Computed values

YSiH [Cmcm], element: H by r²SCAN, harmonic -> root-mean-square displacement of H along one axis at 298 K by r2SCAN 0.144 Å